Simulation summary

GeSi₁₁C₁₂ (space group R3m)
functional: HSE06+D3
theoretical band gap with SOC: 3.22 eV
crystal density: 3.57 g/cm^3
signed distance to the hull of all other phases (positive above): 30 meV atom⁻¹

K₄YSb₃Te₈ (space group R3̄m)
functional: r2SCAN+rVV10
crystal density: 4.87 g/cm^3
signed distance to the hull of all other phases (positive above): 26 meV atom⁻¹
cohesive energy: 3.13 eV atom⁻¹

K₂PbI₄ (space group Pbam)
functional: HSEsol
theoretical direct band gap: 3.64 eV
crystal density: 4.04 g/cm^3

Cs₂CuBi (space group Cmcm)
functional: HSE06
theoretical bandgap energy: 1.34 eV

Mg₃Ta₄O₁₂F₂ (space group C2/c)
functional: r2SCAN
bulk elastic modulus: 143 GPa

(100)-oriented Ta₂SbSe₂ surface (space group P2₁/m)
functional: r2SCAN
H₂ adsorption energy ΔE_ads in the molecular state from r2SCAN: -0.34 eV

Ba₂Ni₂GaP (space group Cmc2₁)
functional: r2SCAN
total magnetic moment per atom: 0.00 μ_B/atom

Y₂FeGaO₆ (space group P31m)
functional: r2SCAN
bulk elastic modulus: 171 GPa